| crystal | symmetry | system | functional | remark | result |
|---|---|---|---|---|---|
| monoclinic ZrO2 | P21/c | Cl on O's site next to Nb on Zr's site, charge -2, on the O site with 3 Zr at 2.05 to 2.16 Å | r²SCAN | such values missed their lab check | O 1s EB(defective) − EB(pristine) in the initial-state picture for an atom 3.4 Å from the defect centre -0.54 eV; O 1s EB(defective) − EB(pristine) in the initial-state picture for an atom 3.6 Å from the defect centre -0.12 eV; O 1s EB(defective) − EB(pristine) in the initial-state picture for an atom 3.7 Å from the defect centre -0.38 eV; O 1s EB(defective) − EB(pristine) in the initial-state picture for an atom 3.8 Å from the defect centre -0.09 eV; O 1s EB(defective) − EB(pristine) in the initial-state picture for an atom 4.5 Å from the defect centre -0.55 eV; O 1s EB(defective) − EB(pristine) in the initial-state picture for an atom 4.7 Å from the defect centre -0.48 eV |
| rutile GeO2 | - | (H_i–Ga_Ge) defect complex, defect charge of 0 | r²SCAN | such values missed their lab check | O 1s EB(defective) − EB(pristine) in the initial-state picture for an atom 1.1 Å from the defect centre 1.36 eV; O 1s EB(defective) − EB(pristine) in the initial-state picture for an atom 1.7 Å from the defect centre -0.34 eV; O 1s EB(defective) − EB(pristine) in the initial-state picture for an atom 2.1 Å from the defect centre -0.27 eV; O 1s EB(defective) − EB(pristine) in the initial-state picture for an atom 2.3 Å from the defect centre -0.53 eV; Ge 2p EB(defective) − EB(pristine) in the initial-state picture for an atom 2.4 Å from the defect centre 0.16 eV; O 1s EB(defective) − EB(pristine) in the initial-state picture for an atom 2.6 Å from the defect centre 0.04 eV |
| HfSiO4 | I41/amd | La on Hf's site next to P on Si's site, charge 0 | r²SCAN | such values missed their lab check | initial-state EB(defective) − EB(pristine) for O 1s, averaged over 2 atoms 1.4 Å from the defect center 0.67 eV; initial-state EB(defective) − EB(pristine) for O 1s, averaged over 2 atoms 2.5 Å from the defect center -0.51 eV; initial-state EB(defective) − EB(pristine) for O 1s, averaged over 2 atoms 2.8 Å from the defect center 0.91 eV; initial-state EB(defective) − EB(pristine) for O 1s, averaged over 2 atoms 2.9 Å from the defect center -0.44 eV; initial-state EB(defective) − EB(pristine) for O 1s, averaged over 2 atoms 3.8 Å from the defect center -0.36 eV; initial-state EB(defective) − EB(pristine) for O 1s, averaged over 2 atoms 4.5 Å from the defect center 0.06 eV |
| antiferrodistortive SrTiO3 | - | point defect Na_Sr, defect charge of -1 | r²SCAN | such values missed their lab check | initial-state EB(defective) − EB(pristine) for O 1s, averaged over 6 atoms 2.7 Å from the defect center 0.04 eV; initial-state EB(defective) − EB(pristine) for O 1s, averaged over 6 atoms 2.9 Å from the defect center 0.04 eV |
| A-type La2O3 | - | (N_O–F_O) defect complex, q = -2, O sites with O–La = 2.73 Å (×6) and O–La = 2.37–2.45 Å (×4), respectively | r²SCAN | such values missed their lab check | initial-state O 1s BE shift vs. pristine bulk (one atom at 3.1 Å from the defect center, lower-valued of 2 distinct environments there) -0.20 eV; O 1s BE(defective) − BE(pristine), initial state only, single atom, higher-valued of 2 kinds of site at 3.1 Å from the defect centre -0.13 eV; initial-state O 1s BE shift vs. pristine bulk (one atom at 3.6 Å from the defect center, lower-valued of 2 distinct environments there) -0.18 eV; initial-state O 1s core-level binding energy shift relative to the pristine crystal, averaged over 2 atoms at 3.6 Å from the defect center (higher value of 2 inequivalent site types at that distance) -0.11 eV; O 1s EB(defective) − EB(pristine) in the initial-state picture for an atom 4.5 Å from the defect centre -0.15 eV; O 1s EB(defective) − EB(pristine) in the initial-state picture for an atom 5.2 Å from the defect centre -0.24 eV |
| rhombohedral LaAlO3 | #167 | point defect Ti_Al, defect charge of +1 | r²SCAN | such values missed their lab check | initial-state EB(defective) − EB(pristine) for O 1s, averaged over 6 atoms 1.9 Å from the defect center 0.63 eV |
| monoclinic HfO2 | - | (S_O–Al_Hf) defect complex, q = +3, 3-fold coordinated O site, host O–Hf bond lengths 2.04–2.14 Å | r²SCAN | such values missed their lab check | O 1s EB(defective) − EB(pristine) in the initial-state picture for an atom 2.0 Å from the defect centre 2.83 eV; O 1s EB(defective) − EB(pristine) in the initial-state picture for an atom 2.1 Å from the defect centre 2.73 eV; initial-state O 1s BE shift vs. pristine bulk (one atom at 2.3 Å from the defect center, lower-valued of 2 distinct environments there) 0.40 eV; O 1s BE(defective) − BE(pristine), initial state only, single atom, higher-valued of 2 kinds of site at 2.3 Å from the defect centre 0.50 eV; O 1s EB(defective) − EB(pristine) in the initial-state picture for an atom 2.6 Å from the defect centre 0.61 eV; O 1s EB(defective) − EB(pristine) in the initial-state picture for an atom 2.7 Å from the defect centre 0.65 eV |
| bixbyite In2O3 | - | (O_i–Ti_In) defect complex, q = +1, 6-fold coordinated In site, host In–O bond lengths 2.13–2.23 Å | r²SCAN | such values missed their lab check | O 1s EB(defective) − EB(pristine) in the initial-state picture for an atom 3.5 Å from the defect centre 0.42 eV; initial-state EB(defective) − EB(pristine) for O 1s, averaged over 2 atoms 3.6 Å from the defect center 0.29 eV; O 1s EB(defective) − EB(pristine) in the initial-state picture for an atom 4.0 Å from the defect centre 0.56 eV |
| HfZrO4 | Pc | Mg on Hf's site next to Ti on Hf's site, polar orthorhombic phase, Hf and Zr in alternate (001) planes, charge -2 | r²SCAN | such values missed their lab check | initial-state EB(defective) − EB(pristine) for O 1s, averaged over 2 atoms 3.0 Å from the defect center -0.62 eV; O 1s EB(defective) − EB(pristine) in the initial-state picture for an atom 3.2 Å from the defect centre -0.19 eV; O 1s EB(defective) − EB(pristine) in the initial-state picture for an atom 3.7 Å from the defect centre -0.23 eV; O 1s EB(defective) − EB(pristine) in the initial-state picture for an atom 3.8 Å from the defect centre -0.69 eV; initial-state O 1s BE shift vs. pristine bulk (one atom at 3.9 Å from the defect center, lower-valued of 2 distinct environments there) -0.35 eV; O 1s BE(defective) − BE(pristine), initial state only, single atom, higher-valued of 2 kinds of site at 3.9 Å from the defect centre -0.25 eV |
| romarchite (SnO) | - | (In_Sn–F_O) defect complex, defect charge of 0 | r²SCAN | such values missed their lab check | O 1s EB(defective) − EB(pristine) in the initial-state picture for an atom 2.2 Å from the defect centre -0.18 eV; O 1s EB(defective) − EB(pristine) in the initial-state picture for an atom 2.3 Å from the defect centre -0.15 eV; O 1s EB(defective) − EB(pristine) in the initial-state picture for an atom 2.9 Å from the defect centre -0.15 eV; initial-state EB(defective) − EB(pristine) for O 1s, averaged over 2 atoms 3.5 Å from the defect center 0.07 eV; O 1s EB(defective) − EB(pristine) in the initial-state picture for an atom 4.8 Å from the defect centre 0.14 eV |
| cubic CeO2 | - | point defect V_O, defect charge of +2 | r²SCAN | such values missed their lab check | initial-state EB(defective) − EB(pristine) for O 1s, averaged over 6 atoms 2.5 Å from the defect center 0.27 eV; initial-state EB(defective) − EB(pristine) for O 1s, averaged over 6 atoms 3.9 Å from the defect center 0.23 eV |
| corundum (Al2O3) | - | (La_Al–Hf_Al) defect complex, defect charge of +1 | r²SCAN | such values missed their lab check | initial-state EB(defective) − EB(pristine) for O 1s, averaged over 3 atoms 1.6 Å from the defect center 0.37 eV; initial-state EB(defective) − EB(pristine) for O 1s, averaged over 3 atoms 2.8 Å from the defect center -0.02 eV; initial-state EB(defective) − EB(pristine) for O 1s, averaged over 3 atoms 3.1 Å from the defect center 0.68 eV; initial-state EB(defective) − EB(pristine) for O 1s, averaged over 3 atoms 4.2 Å from the defect center 0.63 eV; initial-state EB(defective) − EB(pristine) for O 1s, averaged over 2 atoms 5.7 Å from the defect center 0.48 eV |